otherwise H-covered Si(110), band of the Si-H stretch of SiH bonded to three Si (3 modes per cell) at the reacting site after the step BH3(g) → BH2* + H* (at two bonded surface atoms (bare Si and bare Si)), 1.3 nm² cell
functional: PBEsol
remark: not checked against measurements; the product may have lower forms
infrared intensity (per cell, field normal to the surface): 12 km/mol

α-cristobalite SiO2(101) with a single-silanol density of 4.9 nm⁻², band of the O-H stretch of hydrogen-bonded OH bonded to Mo and Si (one mode per cell) at the reacting site after the step Mo(CO)6 → Mo(CO)5* + CO, computational cell 1.6 nm² in area
functional: r2SCAN+rVV10
remark: not checked against measurements; the product may have lower forms
infrared intensity (per cell, field normal to the surface): 1.6 km/mol